First-principles data

compound  system  functional  remark  binding energy to the wall (positive if they attract) [eV]  size of its energy difference between the two domains [eV]
Sc-for-Al and O-for-N co-substitution pair at the (10-10) 180° domain wall of wurtzite-structure AlN  IDB*, zigzag orientation, q = +1, defect components at r_1 = (0.333, 0.667, 0) and r_2 = (0.333, 0.667, -0.5) (non-polar parent cell), wall cross-section 93 Å² per defect  HSE06 on r2SCAN+rVV10 geometries  not checked against measurements; uncorrected for its images' field, which can attract the wall  0.063  0.284
vacancy of oxygen at the 180-degree domain wall on (010) in polar orthorhombic (Pca21) HfO2  0 charge state, 4-coordinated O site, defect position (0.25, 0.25, 0.25) in the nonpolar parent cell, 1 defect/53 Å² of wall, tetragonal mode changing sign across the wall with polar layers in register, local Pbca structure  r2SCAN on r2SCAN+rVV10 geometries  not checked against measurements  0.006  0.001